Computed values

HSE06-D3(BJ)//r²SCAN+rVV10 predicts that the reaction Hf* + 4 F* + 3 CH4(g) → Hf vacancy + HfF(CH3)3(g) + 3 HF(g) at a top Hf atom (originally bonded to 6 F) on non-crystalline HfF₄ (simulation cell with a 1.39 nm² cross-section parallel to the surface) (remark: r2SCAN+rVV10 missed its lab check on which materials etch; one site of one small amorphous model) has a ΔE_overall per atom removed of 9.58 eV.

RPBE//r²SCAN+rVV10 predicts that the reaction Al* + 3 F* + TMEDA(g) → Al vacancy + AlF3(TMEDA)(g) (TMEDA = tetramethylethylenediamine) at a top Al atom (originally bonded to 5 F) on fivefold-coordinated site on the α-AlF₃ (011̄2) surface (simulation cell with a 1.92 nm² cross-section parallel to the surface) (remark: not checked against measurements) has a ΔE_overall per atom removed of 1.91 eV.

rev-vdW-DF2//r²SCAN+rVV10 predicts that the reaction Hf* + 4 F* + 4 SiI4(g) → Hf vacancy + HfI4(g) + 4 SiFI3(g) at a top Hf atom (originally bonded to 6 F) on HfF₄(100) facet (simulation cell with a 1.52 nm² cross-section parallel to the surface) (remark: r2SCAN+rVV10 missed its lab check on which materials etch) has a ΔE_overall per atom removed of 2.12 eV.

r²SCAN+rVV10 predicts that the etch reaction 1/2 In2O3(s) + 3 HCl(g) + 2 NMe3(g) → InCl3(NMe3)2(g) + 1.5 H2O(g) of In₂O₃ bulk (Ia-3) has a ΔE_overall per atom removed of -2.82 eV.